Simulation summary

Q: What does PBEsol give for cubic GaLaInCa [F-43m, no. 216]?
A: The elastic Debye temperature is 239.2 K.

Q: What does r2SCAN give for NbVMo2 [P4/mmm]?
A: The elastic Debye temperature is 379.4 K.

Q: What does r2SCAN give for orthorhombic IrTiSi [Pnma, no. 62]?
A: The elastic Debye temperature is 450.9 K.

Q: What does PBEsol give for RhNiCd2 [P4/mmm]?
A: The elastic Debye temperature is 310.3 K.

Task: estimate the PBEsol result for LaPdCuGa [R3m].
Answer: elastic Debye temperature 231.4 K

Task: estimate the r2SCAN result for tetragonal SnGe2SiSe8 [P-4, no. 81].
Answer: elastic Debye temperature 181.0 K

Q: What does PBEsol give for Pb4SnTe5 [I4/mmm]?
A: The elastic Debye temperature is 192.9 K.

Task: estimate the PBEsol result for rhombohedral Lu2NO [R-3m, no. 166].
Answer: elastic Debye temperature 455.3 K

Task: estimate the PBEsol result for orthorhombic AuMgRbSe2 [Cmme, no. 67].
Answer: elastic Debye temperature 126.8 K

Q: What does PBEsol give for Nb2AuC [R-3m]?
A: The elastic Debye temperature is 388.2 K.

Task: estimate the PBEsol result for tetragonal Li2Mg2SbBi [P4mm, no. 99].
Answer: elastic Debye temperature 207.0 K

Q: What does PBEsol give for tetragonal BiAu2CuSe4 [I-42m, no. 121]?
A: The elastic Debye temperature is 127.9 K.

Task: estimate the BEEF-vdW result for tetragonal PtTi2 [I4/mmm, no. 139].
Answer: elastic Debye temperature 359.4 K

Q: What does PBEsol give for orthorhombic NiFrH [Cmcm, no. 63]?
A: The elastic Debye temperature is 123.5 K.

Q: What does PBEsol give for hexagonal vanadium monosulfide (VS) [P-6m2, no. 187]?
A: The elastic Debye temperature is 697.8 K.

Task: estimate the HSE06 result for rhombohedral RhGdH6 [R-3m, no. 166].
Answer: elastic Debye temperature 446.4 K

Q: What does PBEsol give for SrAgIn2 [R3m]?
A: The elastic Debye temperature is 191.8 K.

Q: What does PBEsol give for Ge3SnO8 [C2/m]?
A: The elastic Debye temperature is 658.7 K.

Q: What does MACE-MPA-0+D3(BJ) (machine-learned potential) give for orthorhombic Hg2CdSe3 [Cmc2_1, no. 36]?
A: The elastic Debye temperature is 131.8 K.

Q: What does PBEsol give for monoclinic MgCa3PSbI2 [Pm, no. 6]?
A: The elastic Debye temperature is 231.4 K and the hole mass (harmonic mean over directions) is 0.468 m_e.

Q: What does PBEsol give for RuNiIr [I4mm]?
A: The elastic Debye temperature is 467.7 K.

Q: What does vdW-DF2 give for trigonal SnSrSO6 [P312, no. 149]?
A: The elastic Debye temperature is 448.5 K.

Q: What does PBEsol give for ZrTiSi2 [Pmn21]?
A: The elastic Debye temperature is 585.9 K.

Task: estimate the PBEsol result for cubic SnBa6GeO2 [Fm-3m, no. 225].
Answer: elastic Debye temperature 231.3 K